compound  space group  method  remark  ΔE_mix vs. C2/m K2HfF4Cl2 and C2/m K2HfF4Br2 [meV atom⁻¹]
K2HfF4BrCl  Cm, #8  r2SCAN+SOC  doubtful: the cell and its end members may not have kept one structure  1.476